- K2CdGeSe4 (I-4, #82): PET-MAD-S 1.6 (machine-learned potential) lowest ω_opt(Γ) (< 0 if imaginary) 36.81 cm⁻¹
- AlNbO4 (P21212, #18), -0.5% biaxial strain in the (100) plane: PBEsol lowest ω_opt(Γ) (< 0 if imaginary) 133.2 cm⁻¹, average ε∞ 5.525, n_avg (long-wavelength limit, mean over directions) 2.350
- Ba7Ga3O2 (Cmmm): SevenNet-l3i5 (machine-learned potential) lowest ω_opt(Γ) (< 0 if imaginary) 22.47 cm⁻¹
- TaNbP2 (P3m1): PET-MAD-S 1.6 (machine-learned potential) lowest ω_opt(Γ) (< 0 if imaginary) -71.01 cm⁻¹